Within r²SCAN, Ag6 Au5 Pt1 (C2/m, no. 12) is found to have a V_zz(Pt) of 4.20 ×10²¹ V/m² and an EFG asymmetry parameter η at the Pt site of 0.21.

Co1 Pt1 Rh1 (C2/m, no. 12) was studied in r²SCAN, where its V_zz(Co) equals 2.59 ×10²¹ V/m², its EFG asymmetry parameter η at the Co site equals 0.28, its absolute value of the nuclear quadrupole coupling constant of cobalt equals 26.3 MHz, its highest Co NQR frequency equals 5.58 MHz and its EFG asymmetry parameter η at the Rh site equals 0.23.

Within r²SCAN, Au2 O4 Sr1 (I4_1/a, no. 88) is found to have a V_zz(Au) of 11.4 ×10²¹ V/m² and an EFG asymmetry parameter η at the Au site of 0.62.

B2 F6 Hg1 (C2/c, no. 15) was studied in r2SCAN+rVV10, where its V_zz(Hg) equals 6.39 ×10²¹ V/m², its EFG asymmetry parameter η at the Hg site equals 0.03, its absolute value of the nuclear quadrupole coupling constant of mercury equals 59.8 MHz, its highest Hg NQR frequency equals 29.9 MHz and its V_zz(B) equals 2.68 ×10²¹ V/m².

Al1 Au1 Mg2 (P6_3/mmc, no. 194) was studied in r²SCAN, where its V_zz(Au) equals 8.50 ×10²¹ V/m² and its EFG asymmetry parameter η at the Au site equals 0.00.

BaAuZn11 (C2/m) was studied in r²SCAN, where its V_zz(Au) equals -3.96 ×10²¹ V/m² and its EFG asymmetry parameter η at the Au site equals 0.05.

Within r2SCAN+rVV10, Cl2 F3 Os1 (P-1, no. 2) is found to have a V_zz(Os) of -31.2 ×10²¹ V/m², an EFG asymmetry parameter η at the Os site of 0.36, an absolute value of the nuclear quadrupole coupling constant of osmium of 649 MHz and a highest Os NQR frequency of 331 MHz.

Au1 La3 Ru2 (P4/mmm, no. 123) was studied in r²SCAN, where its V_zz(Ru) equals 2.38 ×10²¹ V/m², its absolute value of the nuclear quadrupole coupling constant of ruthenium equals 26.5 MHz, its highest Ru NQR frequency equals 7.94 MHz, its V_zz(Au) equals 2.08 ×10²¹ V/m² and its EFG asymmetry parameter η at the Au site equals 0.00.